{"compound": "BaAl2HfO6", "space_group": "I-42m", "method": "MACE-MPA-0 (machine-learned potential)", "min. optical phonon freq. at Γ (imag. as negative) [cm-1]": -217.7}
{"compound": "zirconium iridium copper silicide (Zr2Ir3CuSi4)", "space_group": "No. 115", "system": "+2% (001) biaxial strain", "method": "r2SCAN+SOC", "calculated band gap [eV]": 0.0}